Simulation summary

Calculations on the (1 0 1) surface plane of orthorhombic palladium diarsenide (PdAs2) (Pnnm) (sites: 1) with RPA, on RPBE's structures yield an adsorption energy of O in the RPA of 1.47 eV, an adsorption energy of OH in the RPA of 0.28 eV and an adsorption energy of O less that of OH in the RPA of 1.20 eV.
Calculations on the (0001) surface of Pt3CuAg2 (P-3m1) (sites: 1) with RPA, on RPBE's structures yield an adsorption energy of O in the RPA of 1.28 eV, an adsorption energy of OH in the RPA of 0.74 eV and an adsorption energy of O less that of OH in the RPA of 0.54 eV.
With RPA, on RPBE's structures, we obtain for the (0 0 1) surface plane of orthorhombic HgAg3Pd4 (Cmcm) (sites: 1) an adsorption energy of O in the RPA of 1.36 eV, an adsorption energy of OH in the RPA of 0.58 eV and an adsorption energy of O less that of OH in the RPA of 0.78 eV.
Calculations on the (11-20) surface plane of trigonal AlGa2Pt2 (P-3m1) (sites: 1) with RPA, on RPBE's structures yield an adsorption energy of O in the RPA of -0.43 eV, an adsorption energy of CO in the RPA of -0.68 eV and an adsorption energy of O less that of CO in the RPA of 0.25 eV.
Calculations on the (0001) surface of MoPd (P-3m1) (sites: 1) with RPA, on RPBE's structures yield an adsorption energy of O in the RPA of 1.66 eV, an adsorption energy of OH in the RPA of 0.38 eV and an adsorption energy of O less that of OH in the RPA of 1.28 eV.
Calculations on the (100) surface of Ta8C7 (Fm-3m) (sites: 1) with RPA, on RPBE's structures yield an adsorption energy of O in the RPA of -1.47 eV.
With RPA, on RPBE's structures, we obtain for the (1 0 0) surface plane of monoclinic Bi2Rh (P21/c) (sites: 1) an adsorption energy of O in the RPA of 1.33 eV, an adsorption energy of OH in the RPA of 0.56 eV and an adsorption energy of O less that of OH in the RPA of 0.77 eV.
With RPA, on RPBE's structures, we obtain for the (1 0 0) surface plane of orthorhombic Bi3Pd (Ccce) (sites: 1) an adsorption energy of O in the RPA of 1.53 eV, an adsorption energy of OH in the RPA of 0.70 eV and an adsorption energy of O less that of OH in the RPA of 0.83 eV.
With RPA, on RPBE's structures, we obtain for the (111) surface of Pd2CuAg (P4/mmm) (sites: 1) an adsorption energy of O in the RPA of 0.92 eV, an adsorption energy of OH in the RPA of 0.28 eV and an adsorption energy of O less that of OH in the RPA of 0.64 eV.
With RPA, on RPBE's structures, we obtain for the (0001) surface plane of hexagonal HgPd3 (P63/mmc) (sites: 1) an adsorption energy of O in the RPA of 1.36 eV, an adsorption energy of OH in the RPA of 0.56 eV and an adsorption energy of O less that of OH in the RPA of 0.80 eV.
With RPA, on RPBE's structures, we obtain for the (0001) surface plane of 1T-palladium ditelluride (sites: 1) an adsorption energy of O in the RPA of 1.90 eV, an adsorption energy of OH in the RPA of 0.97 eV and an adsorption energy of O less that of OH in the RPA of 0.93 eV.
With RPA, on RPBE's structures, we obtain for the (0 0 1) surface plane of tetragonal Au13AgCu8Pd2 (P4mm) (sites: 1) an adsorption energy of O in the RPA of 2.37 eV.